Simulation summary

compound	system	functional	remark	energy referenced to fluorine adsorbed on the surface [eV]
subsurface interstitial F under the Si-terminated TaSi2(10-12) surface	the most weakly bound atom of an adsorbed layer of 9.8 F atoms/nm² (10 per cell), with the others left on the surface, most stable site 2.15 to 4.3 Å deep	r²SCAN+rVV10 on rescaled rev-vdW-DF2 geometries	the same calculation in rev-vdW-DF2 missed its lab check on pure metals; the layer reconstructs the surface, and other reconstructions may be lower; metastable, as a structure with a displaced host atom lies lower; reference state: metastable, as a structure with a displaced host atom lies lower	3.33
F absorbed interstitially just under the (100) surface of Cu	F coverage of 1.7 atoms/nm², most favorable site 2.15 to 4.3 Å beneath the surface	rev-vdW-DF2	this method missed its lab check on pure metals; reference state: has an imaginary mode, so a lower structure may lie near	3.09